Calculations on LaCu4Ga (F-43m) with r2SCAN+SOC yield a valence-band spin splitting of 40 meV and a CB spin splitting of 0.00 meV.
Calculations on 2H-tungsten disulfide with r2SCAN+SOC yield a valence-band spin splitting of 0.00 meV, a k-linear spin-splitting coefficient of the valence band of 0.00 eV Å, a CB spin splitting of 0.00 meV and a conduction-band spin-splitting constant α of 0.00 eV Å.
With r2SCAN+SOC, we obtain for C16H12ClN3S (P-1) a valence-band spin splitting of 0.00 meV, a k-linear spin-splitting coefficient of the valence band of 0.00 eV Å, a CB spin splitting of 0.00 meV and a conduction-band spin-splitting constant α of 0.00 eV Å.
Calculations on Ce5Y2O13 (R3m) with r2SCAN+SOC yield a valence-band spin splitting of 29 meV and a CB spin splitting of 3 meV.